Simulation summary

| Compound | Symmetry | Case | Theory | Distance from Mg to Te (the 4 nearest Te) [Å] | Stretching force constant between Mg and Te (the 4 nearest Te) [eV/Å²] |
|---|---|---|---|---|---|
| ZnTe | F-43m | point defect Mg_Zn, neutral charge state | HSE06 hybrid DFT | 2.75 | 3.7 |